{"formula": "Ni2Si", "sg": "Pnma", "case": "solute Na atoms, rich limits set by the pure elements or spontaneous vacancies, ignoring other compounds", "xc": "PBEsol on r2SCAN geometries", "remark": "the same calculation in r2SCAN missed its lab check", "equilibrium activation energy Q for diffusion via Ni vacancies in the Ni-rich limit, measured from its lowest-energy site [eV]": 3.90, "activation energy for Ni-vacancy-mediated diffusion at equilibrium under Si-rich conditions, referenced to the most stable site [eV]": 1.58}